DFT results

r2SCAN+rVV10 gives CSe2 (space group Pa-3) (at 3 GPa) a lowest zone-center optical phonon frequency (negative if imaginary) of 38.90 cm^-1. PET-OMat-S (machine-learned potential) predicts that half-Heusler CoGeV has a lowest zone-center optical phonon frequency (negative if imaginary) of 245.2 cm^-1. MACE-MPA-0 (machine-learned potential) gives Pb2MgS3 (space group I4/mmm) a lowest zone-center optical phonon frequency (negative if imaginary) of -120.9 cm^-1. SevenNet-0 (machine-learned potential) gives AuIn3Zr4 (space group P4/mmm, no. 123) a lowest zone-center optical phonon frequency (negative if imaginary) of 37.70 cm^-1. EAM (force field) gives CoCu2Ni2 (space group P-3m1, no. 164) a lowest zone-center optical phonon frequency (negative if imaginary) of 68.64 cm^-1. PET-OMat-S (machine-learned potential) gives CoO3Ti (space group Pnma, no. 62) a lowest zone-center optical phonon frequency (negative if imaginary) of -141.7 cm^-1. PET-OMAD-S (machine-learned potential) gives SrHgAs (space group P-6m2) a lowest zone-center optical phonon frequency (negative if imaginary) of 43.09 cm^-1. DFT-LDA predicts that 2H-CdI2 (space group P-3m1) has a lowest zone-center optical phonon frequency (negative if imaginary) of 61.87 cm^-1.